{"compound": "gaseous YOCl", "system": "name: chlorooxoyttrium", "method": "ωB97M-V//ωB97X-D3(BJ)", "O 2p character of the vertically ionized orbital [%]": 77, "Cl 3p character of the vertically ionized orbital [%]": 8, "Y 4d character of the vertically ionized orbital [%]": 4, "proportion of the orbital vacated on vertical ionisation lying outside the occupied shells of the free atoms [%]": 6, "rms radius of the hole orbital for vertical ionization [Å]": 1.5}
{"compound": "the reaction Ir(cod)* → Ir* + cod* on Ir(211)", "system": "cod: 1,5-cyclooctadiene", "method": "rev-vdW-DF2", "remark": "this method missed its lab check; only an estimate, as no saddle converged", "forward barrier Ea,fwd, referenced to the adsorbed reactant [eV]": 1.33}
{"compound": "amorphous-phase Ga2O3", "system": "O atom (bonded to 3 Ga; to 4 Ga without the defect; 3.57 Å from the defect) at interstitial H (charge +1; as a hydroxyl; nearest metals Ga at 2.4 Å, Ga at 2.5 Å, Ga at 2.7 Å, Ga at 3.1 Å and Ga at 3.3 Å)", "method": "HSE06 on r²SCAN geometries", "remark": "such values missed their lab check; a learned potential made the glass; includes a lasting rearrangement of the glass", "nuclear quadrupole coupling constant C_Q of ¹⁷O [MHz]": 5.28}
{"compound": "Mg-substituted InAs (F-43m, 3.7% Mg occupancy on the In site, 6.6×10²⁰ cm⁻³)", "system": "non-SOC calculation, ordered array of charge-neutral dopants, undoped r2SCAN+rVV10 cell parameters", "method": "LAK on r²SCAN geometries", "remark": "not checked against measurements", "Fermi energy measured down from the top of the valence band in the dopant-free host with as many holes and a uniform neutralizing background [eV]": 0.195}
{"compound": "m-HfO2", "system": "complex of an interstitial N atom and Sn at the Hf position, charge -3, on the O site with 3 Hf at 2.04 to 2.14 Å, atom: Sn with 6 O at 2.04 to 2.32 Å and 1 N at 2.14 Å, part of the defect", "method": "r²SCAN ΔSCF", "remark": "such values missed their lab check, which had only other elements", "Sn 3d binding energy minus that of tin substituting for hafnium in charge state 0 [eV]": -0.87, "Sn 3d initial-state CLS vs. Sn_Hf (q = 0) [eV]": -0.71, "core-hole screening contribution to the Sn 3d binding-energy shift with respect to substitutional Sn_Hf with charge 0 [eV]": -0.16}
{"compound": "reaction P(O)H2(g) + e⁻ → P(O)H⁺(g) + H(g) + 2e⁻", "method": "ωB97M-V//ωB97X-D3(BJ)", "remark": "not checked against measurements", "thermochemical onset at 0 K [eV]": 12.28}
{"compound": "ZnInGaO4", "space_group": "R3m, no. 160", "system": "Li at the Zn position, ordered structure, charge state -1, phonon-carrier scattering neglected, defect concentration 1×10²⁰ cm⁻³, directionally averaged", "method": "PBEsol (partly with r²SCAN force constants) + T-matrix and Boltzmann transport", "remark": "the same calculation in r2SCAN missed its lab check on dopants that give free carriers; the defect's scattering is probably a little low; the real, disordered material conducts heat much less well; probably a little high, from the phonon mesh", "relative decrease in lattice thermal conductivity κL at room temperature [%]": 9.8, "300 K thermal resistivity rise due to defects [m K/kW]": 4.7}
{"compound": "amorphous Ga-Zn oxide (Ga:Zn = 1:2)", "system": "Zn atom (neighbours O at 1.94, 1.99, 2.02 and 2.07 Å; nearest metal Ga at 3.00 Å; 3.81 Å from the defect) at interstitial H (charge 0; as H on metal; nearest metals Zn at 1.7 Å, Zn at 1.9 Å, Ga at 2.9 Å, Zn at 3.6 Å and Ga at 3.7 Å)", "method": "HSE06 on r²SCAN geometries", "remark": "a learned potential made the glass; the structure isn't a minimum in HSE06; this form is never the stable one in HSE06", "s-projected atomic spin population (PAW sphere) [electrons]": -0.001, "p component of the local spin magnetization in the PAW sphere [electrons]": 0.000, "atomic d spin population ρd within the PAW radius [electrons]": 0.003}
{"compound": "an O vacancy near the interface of amorphous ZrO2 on amorphous Al2O3", "system": "5.2 Å into the amorphous Al2O3 from interface 1, total charge +1, reaction: H in the O vacancy → the vacancy + H on a nearby anion", "method": "r²SCAN + harmonic transition-state theory", "remark": "one path at one site in one model; only H's modes are counted; no tunnelling; not checked against measurements", "hydrogen/deuterium rate ratio of the forward reaction at 125 °C": 1.8, "hydrogen/deuterium rate ratio of the forward reaction at 400 °C": 1.6, "kH/kD for the reverse reaction at 125 °C": 4.0, "kH/kD for the reverse reaction at 400 °C": 2.4}
{"compound": "non-crystalline In-Ga oxide of metal composition In:Ga = 3:1", "system": "O atom (bonded to 2 In and 1 Ga; 3.03 Å from the defect) at interstitial H (charge -1; as a hydroxyl; nearest metals In at 2.6 Å, In at 2.6 Å, In at 2.6 Å, In at 2.8 Å and In at 3.1 Å)", "method": "r2SCAN", "remark": "such values missed their lab check; a learned potential made the glass; it may ionize in a larger cell; metals trap two of the electrons, and in HSE06 such forms are almost never as stable as charge +1; includes a lasting rearrangement of the glass", "nuclear quadrupole coupling constant C_Q of ¹⁷O [MHz]": 3.35, "electric field gradient asymmetry parameter": 0.34}
{"compound": "bare Ru(0001) surface", "system": "benzoic acid adsorbed, surface cell area 1.01 nm²", "method": "rev-vdW-DF2//r²SCAN+rVV10", "remark": "this method missed its lab check on desorption", "adsorption energy of the intact molecule, negative when bound [eV]": -2.87}
{"compound": "amorphous 3:1:2 indium-gallium-zinc oxide", "system": "O atom (bonded to 2 In and 1 Ga at 1.80 to 2.19 Å), quenched structure 3, no defects", "method": "HSE06 on r²SCAN geometries", "remark": "such values missed their lab check; a learned potential made the glass; the sign means little, as η is near 1", "nuclear quadrupole coupling constant C_Q of ¹⁷O [MHz]": 5.47}
{"compound": "β-Si3N4", "space_group": "P63/m", "system": "C on Si's site, charge +1, spin 1/2, about Cs symmetry, nucleus: N with 3 Si at 1.73 Å, 2.8 Å from the atom with the most spin, mean of 2 alike", "method": "HSE06", "integrated p spin density inside the atomic PAW sphere [electrons]": 0.012}
{"compound": "bare Al(111)", "system": "C atom (bonded to 2 H, O and C) of intact adsorbed EtOH, coverage 0.91 per nm²", "method": "r²SCAN+rVV10", "bonded C–H distance [Å]": 1.09, "bonded C–O distance [Å]": 1.46, "C-C bond distance [Å]": 1.51, "vertical position with respect to the top non-H surface atom prior to adsorption [Å]": 3.3}
{"compound": "Co(iPr-dad) adsorbed on Co/Si-terminated CoSi2(110)", "system": "iPr-dad: 1,4-diisopropyl-1,4-diazabutadiene", "method": "r²SCAN+rVV10//rev-vdW-DF2", "remark": "the same calculation in rev-vdW-DF2 missed its lab check", "formation energy w.r.t. Co(s) + CH4(g) + NH3(g) + H2(g) [eV]": 5.90}
{"compound": "alpha-Al2O3", "space_group": "R-3c, no. 167", "system": "complex of an interstitial H atom and Cl at the O position, charge +1, spin 1/2, about C1 symmetry, nucleus: Cl with 4 Al at 2.14 to 2.26 Å, part of the defect, 3.64 Å from the atom with the most spin", "method": "HSE06", "remark": "this charge is never the stable one; the isotropic part lacks core polarization; in a test radical the isotropic part was over 25% off the all-electron value", "³⁵Cl isotropic HFCC [MHz]": -0.41, "axial part b of the chlorine-35 hyperfine interaction (where A∥ = a + 2b) [MHz]": 0.09}